Calculated properties

r2SCAN gives HfSb [No. 194] a net spin moment of 0.00 Bohr magnetons per atom. r2SCAN predicts that CaP [P-62m] has a volume of 24.1 Å^3/atom. r2SCAN+rVV10 with independent particles and HSE06's gap, at 589 nm gives ordered CaHg₀.₅Zn₀.₅S₂ [No. 121] a birefringence at 589 nm (if below the direct band gap) of 0.091 and a refractive index at 589 nm (for photon energies below the direct gap) of 2.36. strained cells' levels (r2SCAN, without spin-orbit coupling) gives Cu2CdGeSeS3 [Cm] a deformation potential constant E_1 for electrons of 5.8 eV.